Simulation summary

Calculations on the (11-20) surface of MnPdS2 (R-3m) (9.3 Å film) with HSE yield a calculated band gap E_g of 0.00 eV.
With GGA-PBEsol, we obtain for a tetragonal Mg4Bi2N(1 0 0) slab (I4/mmm) (6.5 Å slab) an E_vac − E_F of 4.14 eV.
Calculations on a neutral B interstitial in monoclinic Ga2AlB3As6 (Cm) (vs. pure elements, 48 atoms/cell) with MACE-MPA-0 (machine-learned potential) yield an E_form of 1.57 eV.
In the lab, ScCr6Ge6 (P6/mmm) shows a = 5.102, c = 8.229 Å (HfFe6Ge6 type). Calculations on hexagonal ScCr6Ge6 (P6/mmm) with r²SCAN yield a lattice constant a of 5.018 Å, a unit-cell parameter c of 8.215 Å, a calculated density of 7.348 g/cm3, an average nearest-neighbor distance ⟨d_NN⟩ of 2.543 Å and a shortest interatomic contact of 2.504 Å.
Calculations on monoclinic SrLaCa2Au4Ga4 (C2/m) with GGA-PBEsol yield a density of states within about 0.4 eV of the Fermi energy of 0.599 states/eV per atom and a formation energy referenced to the P-3m1 phases of SrCaAu2Ga2 and LaCaAu2Ga2 of 5.722 meV/atom.
With r²SCAN+SOC, we obtain for the (10-10) surface of Hf2AlB6 (P6/mmm) (18.5 Å film) (remark: doubtful: it includes the strain energy of another functional's geometry) a specific surface energy of 3.39 J m⁻².
Calculations on tetragonal Sr2Fe2OSe2F2 (I4/mmm) with HSEsol (remark: doubtful) yield a calculated band gap E_g of 1.33 eV.
Calculations on orthorhombic Cu3SbTe4 (Fmm2) with GGA-PBEsol yield a volume per atom of 27.2 Å³/atom.